Calculations on BiTaCl8 (space group C2/c) with HSE06 hybrid DFT yield a calculated band gap of 3.4 eV.
With r2SCAN meta-GGA, we obtain for a Ca<sub>2</sub>Sc<sub>2</sub>O<sub>5</sub>(001) slab (space group Cmcm, No. 63) a surface energy of 1.2 J/m2.
Calculations on AgNiFeSnO<sub>5</sub> (space group Pca2<sub>1</sub>, No. 29) with r2SCAN+U yield a gain of a spin spiral over the lowest collinear order of 3.3 meV per magnetic atom and an angle from collinear of the spiral's nearest spins that turn of 90 °.
Calculations on Ca<sub>2</sub>Mg<sub>2</sub>Cd<sub>2</sub>NiO<sub>7</sub> (space group R-3m, No. 166) with r2SCAN meta-GGA yield a net magnetic moment of 0.0 μB/atom.
Calculations on a Tl<sub>3</sub>In<sub>2</sub>O<sub>5</sub>(OH)<sub>5</sub>(010) slab (space group Pmn2<sub>1</sub>, No. 31) with r2SCAN+rVV10 yield an ionization energy of 5.9 eV.
Calculations on HfO2 (space group C2/m) with r2SCAN meta-GGA yield a net magnetic moment of 0.0 μB/atom.
Calculations on MoO3 (space group Cmcm) (no spin) with r2SCAN+rVV10 yield a density of 4.23 g/cm³ and a cohesive energy of 5.71 eV/atom. Experimentally, MoO3 (orthorhombic, Pnma) has a density of 4.69 g/cm³. Experimentally, MoO3 (rhombic, Pnma) has a cohesive energy of 5.5367 eV per atom (0 K).
With HSE06 hybrid DFT, we obtain for BaCa<sub>2</sub>MnPHF<sub>4</sub> (space group R3m, No. 160) a calculated band gap of 2.6 eV.
Calculations on LaFeSnO<sub>5</sub> (space group P4/nmm, No. 129) with r2SCAN+U+rVV10 yield a density of 5.31 g/cm³ and an energy above competing phases of 233 meV/atom.
Calculations on arsenic telluride (As<sub>2</sub>Te<sub>3</sub>) (space group R3c, No. 161) (start: HSE06) with G₀W₀@HSE06 with spin-orbit coupling yield a calculated band gap of 1.6 eV. Experiment gives As2Te3 (monoclinic, C2/m) a band gap of 1.0 eV (0 K).
With r2SCAN meta-GGA, we obtain for Ba<sub>3</sub>Nb<sub>16</sub>O<sub>23</sub> (space group Cmmm, No. 65) a volume of 13 Å³/atom.
With r2SCAN+rVV10, we obtain for AlNO4 (space group P-1) a formation energy of -1.5 eV/atom.